{"formula": "amorphous In-Ga-O with In:Ga = 3:1", "case": "H atom (neighbours In at 1.97 Å (which has 5 O), In at 2.12 Å (5 O), In at 2.38 Å (5 O); nearest O at 2.60 and 2.62 Å) at an O vacancy holding one H (charge +1; as H on metal; the missing O was bonded to 4 In; nearest metals In at 2.2 Å, In at 2.3 Å, In at 2.3 Å, In at 2.4 Å and In at 3.6 Å)", "xc": "LAK on r2SCAN geometries", "remark": "such values missed their lab check, which had only other elements; a learned potential made the glass", "C_Q (e²qQ/h) of ²H [MHz]": -0.024, "asymmetry parameter of the nuclear quadrupole interaction": 0.59}
{"formula": "amorphous 2:1:1 indium-gallium-zinc oxide", "case": "H atom (neighbours In at 1.73 Å (which has 4 O); nearest O at 2.47 and 2.52 Å) at an O vacancy with one H 2.9 Å away (charge -1; as H on metal; the missing O was bonded to 2 In, 1 Ga and 1 Zn; the metals nearest to the vacant site are Ga at 1.6 Å, In at 1.9 Å, Zn at 2.3 Å, In at 2.3 Å and Zn at 3.0 Å)", "xc": "r2SCAN", "remark": "such values missed their lab check, which had only other elements; a learned potential made the glass; it may ionize in a larger cell; metals trap two of the electrons, and in HSE06 such forms are almost never as stable as charge +1", "C_Q (e²qQ/h) of ²H [MHz]": 0.060, "asymmetry parameter of the nuclear quadrupole interaction": 0.09}
{"formula": "amorphous In-Ga-O with In:Ga = 1:5", "case": "H atom (of a hydroxyl; nearest O at 0.991 and 1.68 Å; its O has Ga at 2.02 Å (which has 5 O), Ga at 2.15 Å (5 O), In at 2.32 Å (6 O)) at interstitial H (charge +1; as a hydroxyl; nearest metals Ga at 2.5 Å, Ga at 2.6 Å, In at 2.8 Å, Ga at 2.8 Å and Ga at 2.8 Å)", "xc": "r2SCAN", "remark": "such values missed their lab check, which had only other elements; a learned potential made the glass; includes a lasting rearrangement of the glass", "C_Q (e²qQ/h) of ²H [MHz]": 0.215, "asymmetry parameter of the nuclear quadrupole interaction": 0.05}
{"formula": "amorphous In-Zn-O with In:Zn = 1:3", "case": "H atom (of a hydroxyl; nearest O at 0.971 and 2.02 Å; its O has Zn at 2.01 Å (which has 4 O), Zn at 2.01 Å (5 O), Zn at 2.04 Å (4 O)) at interstitial H (charge +1; as a hydroxyl; nearest metals Zn at 2.2 Å, Zn at 2.3 Å, Zn at 2.5 Å, Zn at 2.7 Å and Zn at 2.7 Å)", "xc": "LAK on r2SCAN geometries", "remark": "such values missed their lab check, which had only other elements; a learned potential made the glass", "C_Q (e²qQ/h) of ²H [MHz]": 0.278, "asymmetry parameter of the nuclear quadrupole interaction": 0.05}
{"formula": "amorphous 5:1:6 indium-gallium-zinc oxide", "case": "H atom (neighbours Zn at 1.74 Å (which has 3 O), Zn at 1.75 Å (3 O), Zn at 1.91 Å (3 O); nearest O at 2.73 and 2.82 Å) at an O vacancy holding one H (charge +1; as H on metal; the missing O was bonded to 4 Zn; nearest metals Zn at 1.9 Å, Zn at 1.9 Å, Zn at 1.9 Å, Zn at 2.2 Å and Ga at 3.4 Å)", "xc": "HSE06 on r2SCAN geometries", "remark": "such values missed their lab check, which had only other elements; a learned potential made the glass", "C_Q (e²qQ/h) of ²H [MHz]": -0.045, "asymmetry parameter of the nuclear quadrupole interaction": 0.54}
{"formula": "amorphous 2:1:3 indium-gallium-zinc oxide", "case": "H atom (neighbours Zn at 1.65 Å (which has 3 O), Zn at 1.67 Å (3 O); nearest O at 2.69 and 2.85 Å) at an O vacancy holding two H (charge +2; as one H on metal and a hydroxyl; the missing O was bonded to 1 Ga and 3 Zn; nearest metals Zn at 1.9 Å, Zn at 2.0 Å, Zn at 2.3 Å, Ga at 3.1 Å and Zn at 3.4 Å)", "xc": "HSE06 on r2SCAN geometries", "remark": "such values missed their lab check, which had only other elements; a learned potential made the glass", "C_Q (e²qQ/h) of ²H [MHz]": 0.059, "asymmetry parameter of the nuclear quadrupole interaction": 0.63}
{"formula": "amorphous 1:1:4 indium-gallium-zinc oxide", "case": "H atom (of a hydroxyl; nearest O at 0.982 and 1.81 Å; its O has Zn at 1.99 Å (which has 4 O), In at 2.17 Å (6 O), Ga at 2.27 Å (5 O)) at interstitial H (charge +1; as a hydroxyl; nearest metals Zn at 2.3 Å, Ga at 2.6 Å, Ga at 2.7 Å, In at 2.9 Å and Zn at 2.9 Å)", "xc": "HSE06 on r2SCAN geometries", "remark": "such values missed their lab check, which had only other elements; a learned potential made the glass", "C_Q (e²qQ/h) of ²H [MHz]": 0.244, "asymmetry parameter of the nuclear quadrupole interaction": 0.01}
{"formula": "amorphous In-Ga oxide (In:Ga = 1:2)", "case": "H atom (neighbours Ga at 1.53 Å (which has 3 O); nearest O at 2.43 and 2.58 Å) at an O vacancy holding two H (charge 0; as two H on metals; the missing O was bonded to 2 Ga; nearest metals Ga at 1.7 Å, Ga at 1.9 Å, Ga at 2.6 Å, In at 3.4 Å and In at 3.5 Å)", "xc": "LAK on r2SCAN geometries", "remark": "such values missed their lab check, which had only other elements; a learned potential made the glass; includes a lasting rearrangement of the glass", "C_Q (e²qQ/h) of ²H [MHz]": 0.089, "asymmetry parameter of the nuclear quadrupole interaction": 0.12}
{"formula": "amorphous 1:2:1 indium-gallium-zinc oxide", "case": "H atom (neighbours Ga at 1.65 Å (which has 4 O), Zn at 1.79 Å (4 O); nearest O at 2.35 and 2.36 Å) at an O vacancy with one H 3.3 Å away (charge -1; as H on metal; the missing O was bonded to 2 Ga and 1 Zn; the metals nearest to the vacant site are In at 1.5 Å, Ga at 1.8 Å, Zn at 2.1 Å, In at 3.2 Å and Ga at 3.3 Å)", "xc": "LAK on r2SCAN geometries", "remark": "such values missed their lab check, which had only other elements; a learned potential made the glass; metals trap two of the electrons, and in HSE06 such forms are almost never as stable as charge +1", "C_Q (e²qQ/h) of ²H [MHz]": 0.069, "asymmetry parameter of the nuclear quadrupole interaction": 0.18}
{"formula": "amorphous In-Zn-O with In:Zn = 5:1", "case": "H atom (neighbours In at 1.87 Å (which has 4 O), In at 1.99 Å (5 O); nearest O at 2.69 and 2.72 Å) at interstitial H (charge -1; as H on metal; nearest metals In at 1.9 Å, In at 2.0 Å, Zn at 2.7 Å, In at 3.2 Å and In at 3.4 Å)", "xc": "HSE06 on r2SCAN geometries", "remark": "such values missed their lab check, which had only other elements; a learned potential made the glass; usually not the lowest form at this charge", "C_Q (e²qQ/h) of ²H [MHz]": 0.034, "asymmetry parameter of the nuclear quadrupole interaction": 0.77}
{"formula": "amorphous Ga-Zn-O with Ga:Zn = 1:2", "case": "H atom (neighbours Ga at 1.59 Å (which has 3 O), Zn at 1.74 Å (3 O); nearest O at 2.35 and 2.52 Å) at interstitial H (charge -1; as H on metal; nearest metals Ga at 1.6 Å, Zn at 1.7 Å, Zn at 2.8 Å, Ga at 3.1 Å and Zn at 3.4 Å)", "xc": "LAK on r2SCAN geometries", "remark": "such values missed their lab check, which had only other elements; a learned potential made the glass; usually not the lowest form at this charge; includes a lasting rearrangement of the glass", "C_Q (e²qQ/h) of ²H [MHz]": 0.075, "asymmetry parameter of the nuclear quadrupole interaction": 0.41}
{"formula": "amorphous In-Zn-O with In:Zn = 1:1", "case": "H atom (of a hydroxyl; nearest O at 0.974 and 2.02 Å; its O has Zn at 2.04 Å (which has 4 O), Zn at 2.11 Å (5 O), Zn at 2.14 Å (4 O)) at interstitial H (charge -1; as a hydroxyl; nearest metals Zn at 2.4 Å, Zn at 2.5 Å, Zn at 2.6 Å, Zn at 2.8 Å and In at 3.3 Å)", "xc": "HSE06 on r2SCAN geometries", "remark": "such values missed their lab check, which had only other elements; a learned potential made the glass; it may ionize in a larger cell; metals trap two of the electrons, and in HSE06 such forms are almost never as stable as charge +1", "C_Q (e²qQ/h) of ²H [MHz]": 0.273, "asymmetry parameter of the nuclear quadrupole interaction": 0.04}
{"formula": "amorphous 1:4:1 indium-gallium-zinc oxide", "case": "H atom (neighbours Ga at 1.57 Å (which has 3 O), Zn at 2.23 Å (2 O); nearest O at 2.60 and 2.63 Å) at an O vacancy holding one H (charge -1; as H on metal; the missing O was bonded to 2 Ga and 1 Zn; nearest metals Zn at 1.6 Å, Ga at 1.7 Å, Ga at 1.9 Å, Ga at 3.2 Å and Ga at 3.2 Å)", "xc": "HSE06 on r2SCAN geometries", "remark": "such values missed their lab check, which had only other elements; a learned potential made the glass; metals trap two of the electrons, and in HSE06 such forms are almost never as stable as charge +1", "C_Q (e²qQ/h) of ²H [MHz]": 0.072, "asymmetry parameter of the nuclear quadrupole interaction": 0.09}
{"formula": "amorphous In-Ga-Zn oxide (In:Ga:Zn = 4:1:1)", "case": "H atom (of a hydroxyl; nearest O at 1.025 and 1.43 Å; its O has In at 2.04 Å (which has 6 O), In at 2.10 Å (6 O)) at interstitial H (charge -1; as a hydroxyl; nearest metals Zn at 2.5 Å, In at 2.5 Å, In at 2.7 Å, In at 2.8 Å and In at 3.0 Å)", "xc": "HSE06 on r2SCAN geometries", "remark": "such values missed their lab check, which had only other elements; a learned potential made the glass; metals trap two of the electrons, and in HSE06 such forms are almost never as stable as charge +1; includes a lasting rearrangement of the glass", "C_Q (e²qQ/h) of ²H [MHz]": 0.139, "asymmetry parameter of the nuclear quadrupole interaction": 0.08}
{"formula": "a-InGaZnO4 model prepared by cooling at 270 K/ps", "case": "H atom (of a hydroxyl; nearest O at 0.974 and 2.05 Å; its O has In at 2.15 Å (which has 5 O), Zn at 2.30 Å (5 O), In at 2.42 Å (5 O)) at interstitial H (charge +1; as a hydroxyl; nearest metals Zn at 2.6 Å, In at 2.6 Å, In at 2.7 Å, Zn at 2.9 Å and Ga at 3.2 Å)", "xc": "r2SCAN", "remark": "such values missed their lab check, which had only other elements; a learned potential made the glass; includes a lasting rearrangement of the glass", "C_Q (e²qQ/h) of ²H [MHz]": 0.274, "asymmetry parameter of the nuclear quadrupole interaction": 0.06}
{"formula": "amorphous 1:1:2 indium-gallium-zinc oxide", "case": "H atom (of a hydroxyl; nearest O at 0.987 and 1.99 Å; its O has Zn at 2.01 Å (which has 4 O), Zn at 2.02 Å (4 O), Zn at 2.03 Å (3 O)) at interstitial H (charge -1; as a hydroxyl; nearest metals Zn at 2.4 Å, Zn at 2.4 Å, Zn at 2.5 Å, Zn at 2.8 Å and In at 2.9 Å)", "xc": "HSE06 on r2SCAN geometries", "remark": "such values missed their lab check, which had only other elements; a learned potential made the glass; it may ionize in a larger cell; metals trap two of the electrons, and in HSE06 such forms are almost never as stable as charge +1; includes a lasting rearrangement of the glass", "C_Q (e²qQ/h) of ²H [MHz]": 0.234, "asymmetry parameter of the nuclear quadrupole interaction": 0.03}
{"formula": "amorphous In-Zn-O with In:Zn = 1:5", "case": "H atom (of a hydroxyl; nearest O at 0.997 and 1.69 Å; its O has Zn at 2.01 Å (which has 4 O), Zn at 2.10 Å (4 O), In at 2.15 Å (5 O)) at interstitial H (charge +1; as a hydroxyl; nearest metals Zn at 2.4 Å, Zn at 2.4 Å, Zn at 2.5 Å, Zn at 2.6 Å and Zn at 2.7 Å)", "xc": "LAK on r2SCAN geometries", "remark": "such values missed their lab check, which had only other elements; a learned potential made the glass; includes a lasting rearrangement of the glass", "C_Q (e²qQ/h) of ²H [MHz]": 0.199, "asymmetry parameter of the nuclear quadrupole interaction": 0.04}
{"formula": "amorphous In-Zn-O with In:Zn = 1:2", "case": "H atom (of a hydroxyl; nearest O at 0.995 and 1.67 Å; its O has Zn at 2.09 Å (which has 5 O), In at 2.15 Å (5 O), In at 2.16 Å (5 O)) at interstitial H (charge -1; as a hydroxyl; nearest metals Zn at 2.2 Å, Zn at 2.5 Å, Zn at 2.6 Å, In at 2.8 Å and In at 2.9 Å)", "xc": "HSE06 on r2SCAN geometries", "remark": "such values missed their lab check, which had only other elements; a learned potential made the glass; it may ionize in a larger cell; metals trap two of the electrons, and in HSE06 such forms are almost never as stable as charge +1", "C_Q (e²qQ/h) of ²H [MHz]": 0.201, "asymmetry parameter of the nuclear quadrupole interaction": 0.07}
{"formula": "amorphous 3:1:1 indium-gallium-zinc oxide", "case": "H atom (neighbours Zn at 1.70 Å (which has 4 O), In at 1.85 Å (5 O); nearest O at 2.36 and 2.43 Å) at an O vacancy with one H 2.9 Å away (charge -1; as H on metal; the missing O was bonded to 2 In, 1 Ga and 1 Zn; the metals nearest to the vacant site are In at 1.4 Å, Ga at 1.7 Å, In at 2.5 Å, Zn at 2.5 Å and In at 3.6 Å)", "xc": "LAK on r2SCAN geometries", "remark": "such values missed their lab check, which had only other elements; a learned potential made the glass; metals trap two of the electrons, and in HSE06 such forms are almost never as stable as charge +1", "C_Q (e²qQ/h) of ²H [MHz]": 0.083, "asymmetry parameter of the nuclear quadrupole interaction": 0.02}
{"formula": "amorphous In-Ga-Zn oxide (In:Ga:Zn = 5:1:3)", "case": "H atom (neighbours Zn at 1.70 Å (which has 3 O), In at 1.94 Å (6 O); nearest O at 2.61 and 2.73 Å) at an O vacancy holding one H (charge +1; as H on metal; the missing O was bonded to 2 In and 2 Zn; nearest metals In at 1.9 Å, Zn at 2.0 Å, Zn at 2.4 Å, In at 2.6 Å and Ga at 3.5 Å)", "xc": "LAK on r2SCAN geometries", "remark": "such values missed their lab check, which had only other elements; a learned potential made the glass", "C_Q (e²qQ/h) of ²H [MHz]": 0.064, "asymmetry parameter of the nuclear quadrupole interaction": 0.10}
{"formula": "amorphous 3:2:1 indium-gallium-zinc oxide", "case": "H atom (neighbours Zn at 1.63 Å (which has 3 O), Ga at 1.78 Å (4 O); nearest O at 2.48 and 2.54 Å; H at 1.60 Å) at an O vacancy holding two H (charge +2; as one H on metal and a hydroxyl; the missing O was bonded to 1 In, 1 Ga and 1 Zn; nearest metals Zn at 1.9 Å, Ga at 1.9 Å, In at 2.3 Å, Ga at 3.3 Å and In at 3.7 Å)", "xc": "r2SCAN", "remark": "such values missed their lab check, which had only other elements; a learned potential made the glass", "C_Q (e²qQ/h) of ²H [MHz]": 0.076, "asymmetry parameter of the nuclear quadrupole interaction": 0.27}
{"formula": "amorphous Ga-Zn oxide (Ga:Zn = 2:1)", "case": "H atom (neighbours Zn at 1.63 Å (which has 3 O), Ga at 1.79 Å (4 O); nearest O at 2.42 and 2.50 Å) at interstitial H (charge -1; as H on metal; nearest metals Zn at 1.6 Å, Ga at 1.8 Å, Ga at 2.9 Å, Zn at 3.1 Å and Zn at 3.2 Å)", "xc": "HSE06 on r2SCAN geometries", "remark": "such values missed their lab check, which had only other elements; a learned potential made the glass; usually not the lowest form at this charge", "C_Q (e²qQ/h) of ²H [MHz]": 0.052, "asymmetry parameter of the nuclear quadrupole interaction": 0.66}
{"formula": "amorphous In-Ga-O with In:Ga = 2:1", "case": "H atom (of a hydroxyl; nearest O at 0.967 and 2.36 Å; its O has Ga at 2.18 Å (which has 6 O), In at 2.22 Å (5 O), In at 2.45 Å (6 O)) at an O vacancy holding two H (charge +2; as one H on metal and a hydroxyl; the missing O was bonded to 2 In and 1 Ga; nearest metals Ga at 1.9 Å, In at 2.2 Å, In at 2.2 Å, In at 3.4 Å and In at 3.7 Å)", "xc": "r2SCAN", "remark": "such values missed their lab check, which had only other elements; a learned potential made the glass", "C_Q (e²qQ/h) of ²H [MHz]": 0.302, "asymmetry parameter of the nuclear quadrupole interaction": 0.01}
{"formula": "amorphous 1:3:6 indium-gallium-zinc oxide", "case": "H atom (of a hydroxyl; nearest O at 0.997 and 1.56 Å; its O has Zn at 1.90 Å (which has 4 O), Zn at 2.21 Å (5 O), In at 2.30 Å (6 O)) at interstitial H (charge -1; as a hydroxyl; nearest metals Zn at 2.3 Å, Zn at 2.4 Å, Ga at 2.6 Å, Zn at 2.6 Å and In at 3.0 Å)", "xc": "HSE06 on r2SCAN geometries", "remark": "such values missed their lab check, which had only other elements; a learned potential made the glass; metals trap two of the electrons, and in HSE06 such forms are almost never as stable as charge +1; includes a lasting rearrangement of the glass", "C_Q (e²qQ/h) of ²H [MHz]": 0.191, "asymmetry parameter of the nuclear quadrupole interaction": 0.06}